DFT results

Task: estimate the r2SCAN molecular dynamics result for the recoil ejection of H from the surface of β-Si3N4(0001) with 6.0 Cl and 6.0 NH per nm² (1.50 nm² slab at 0 K, H launched along the outward normal from 1.01 Å below the top atom, 1 bond to substrate N) (remark: not checked against measurements).
Answer: recoil energy at the ejection threshold 5.26 eV and threshold recoil energy / frozen-atom removal energy 1.05